First-principles data

crystal, symmetry, case, method, bulk CBM minus lowest unoccupied surface-state energy [eV], isotropic part of the surface stress tensor (positive for tension) [N/m]
Ba₃Y₄O₉, "R32, #155", "(0001) face, Y-terminated, with 3 O beneath", r2SCAN meta-GGA, 2.34, -2.2
Sr₂Cu₂ZnO₂S₂, "I4/mmm, #139", "(101) face, terminated by half a layer of ZnO, with S beneath", r2SCAN meta-GGA, 0.16, 1.3
chalcopyrite MgSiP₂, -, "(110) face, P-terminated, with MgSi beneath", r2SCAN meta-GGA, 0.21, 0.9
Sr₂Fe₃O₃Se₂, "Pbam, #55", "(100) face, Fe-terminated, with O beneath", r2SCAN meta-GGA, 0.34, 1.2